1. antimony pentachloride in P21/c: HISS computed band gap 3.61 eV